Simulation summary

Q: What does PBE give for orthorhombic ZrSi₃O₈ (Fmm2, #42) (ε_[001] = -2%, uniaxial) (remark: doubtful)?
A: The hole effective mass m_h* harmonically averaged over directions is 2.027 m0.

Q: What does MACE-MPA-0 (machine-learned potential) give for YScH6O6 (P-6) (remark: doubtful: the cell is unstable against strain in DFT)?
A: The elastic modulus C44 is 22.94 GPa, the Hill-averaged Poisson ratio is 0.376, the longitudinal sound velocity v_l (polycrystalline) is 5.525 km/s, the polycrystalline transverse sound velocity is 2.462 km/s and the elastic-constant Debye temperature T_D is 407.0 K.